Crystal, Space group, Case, Theory, Remark, Result
fluorinated anatase TiO2 (101) with 5.2 terminal F per nm² plus 5.2 bridging F per nm², -, "O atom (bonded to H and C; donating an H bond to F) of intact adsorbed HCOOH, at a coverage of 0.86/nm²", HSE06 ΔSCF on r2SCAN+rVV10 geometries, "its lab check passed, but had no case like this", "O 1s core-level binding energy (CLBE, from the surface's pre-adsorption vacuum level, aligned to one measured peak) 541.02 eV; O 1s chemical shift referenced to the substrate's own O 1s line 3.48 eV"
β-Ga2O3, C2/m, "Va_O–Hf_Ga pair, Ga site: 6-fold O coordination, mean distance 2.00 Å, O site: 3-fold Ga coordination, mean distance 1.87 Å, net moment 1 μB (q = +2) and 0 μB (q = +1), metastable geometry for q = +2", HISS + one-dimensional multiphonon theory with HSE06 coupling, "one charge is never the lowest (negative U); the pair isn't bound at some charges; other routes probably dominate; such values missed their lab check badly, and real capture can be far faster", "direct nonradiative multiphonon electron capture cross section at T = 300 K, initial charge state +2 4.3e-17 cm²"
Pd2Si, P-62m, "Zn migration by the vacancy mechanism, on Pd's site, paired with a vacancy of Pd", r²SCAN, not checked against measurements, solute–vacancy binding energy (positive = attractive) 0.05 eV
3-atom iridium cluster adsorbed on the α-cristobalite SiO2(101) surface bearing 2.4 trimethylsiloxy and 2.4 OH groups per nm², -, -, r2SCAN+rVV10, "this method missed its lab check; reactions weren't searched for, so a lower one may exist", energy difference E(surface bonds broken) − E(lowest intact form) -1.70 eV
"hydroxylated bixbyite In2O3(111), with 3.4 bridging OH per nm²", -, "reaction OH* + N2H4 → NHNH2* + H2O (surface group's replacement), 1.78 nm² cell", rev-vdW-DF2//r2SCAN+rVV10, not checked against measurements; the barrier may be largely the molecule's release from another site, "ΔE‡ (from the adsorbed state) 0.83 eV; E_TS relative to separated reactants -0.43 eV; ΔE‡_rev (adsorbed products) 0.45 eV; overall barrier height, largest energy difference between any state and a later, higher one, counting desorption 0.97 eV"
baddeleyite-type HfO2, -, "Li_i–Lu_Hf pair, global-minimum configuration found for each charge state", HSEsol, not checked against measurements, "lowest principal value of the force dipole tensor at defect charge q = 0 (positive when it dilates the crystal) 4.0 eV; P_2 (q = 0), elastic dipole tensor eigenvalue with P_1 ≤ P_2 ≤ P_3 (positive for expansion) 8.2 eV; largest principal value of the elastic dipole tensor in charge state 0 (positive for lattice expansion) 13.6 eV"
Ga-Zn-O in the amorphous phase (Ga:Zn at. ratio 5:1), -, "O atom (bonded to 4 Ga at 1.85 to 2.13 Å) (the lower in coupling of 2 such), undefected host, quenched structure no. 8", LAK on r2SCAN geometries, such values missed their lab check; a learned potential made the glass, oxygen-17 quadrupolar coupling C_Q -2.84 MHz
SiF2–NH linkage (Si–N) in the cyclic silicon nitride cluster SiF2NH(SiH2NH) cleaved by water in aqueous solution, -, "associative route in pure H₂O, 3 explicit waters in addition to the reactants", ωB97M-V/SMD//B3LYP-D4, this method missed its lab check, electronic energy of the product complex relative to the isolated reactants -183.0 kJ/mol
subsurface O_i in Pd(111), -, "least strongly bound atom of the O adlayer (15.1 nm⁻², 9 per cell), lowest-energy site at a depth of 2.15 to 4.3 Å, other adatoms remaining on the surface", rev-vdW-DF2, "metastable, as a structure with a displaced host atom lies over 1 eV lower", "O vibrational frequency (lowest of three modes, frozen lattice) 514 cm⁻¹; O vib. freq. (fixed host, 2nd highest of 3 modes) 518 cm⁻¹; ν_max(O) (highest of 3 modes, fixed host) 537 cm⁻¹"
clean Cu(111), -, "one impact of a neutral 50 eV Ar atom, projectile launched perpendicular to the surface, aimed to miss one top-layer copper atom by 1.39 Å and another by 1.43 Å, 0 K target, depths taken from the highest host atom, negative above it", r2SCAN molecular dynamics, "one trajectory, not a mean", lattice kinetic energy of the slab at time 29.2 fs 15.55 eV; lattice kinetic energy of the slab at time 38.8 fs 26.44 eV; lattice kinetic energy of the slab at time 70.4 fs 28.28 eV; lattice kinetic energy of the slab at time 108.5 fs 15.67 eV; lattice kinetic energy of the slab at time 126.2 fs 11.82 eV; lattice kinetic energy of the slab at time 160.7 fs 11.77 eV
Ti-Al compound TiAl3, I4/mmm, "vacancy-assisted Cr migration, initial configuration Cr on Al site plus V(Al), ground-state pair has Cr shifted to the Ti site", RPBE on r2SCAN geometries, the same calculation in r2SCAN missed its lab check; an upper bound, diffusion activation energy at constant vacancy concentration 0.72 eV
bare p(2x2) Si(100) slab with buckled Si–Si dimers, -, "band of the bend of CH bonded to two C and Hf (the 5th highest in wavenumber of 6 such; 2 modes per cell) at the reacting site after the step HfCp(NMe2)3 → Hf(C5H5)(NMe2)2* + NMe2*, in-plane cell area of 1.2 nm²", GGA-PBEsol, the product may have lower forms, harmonic freq. (intensity-weighted avg.) 903 cm⁻¹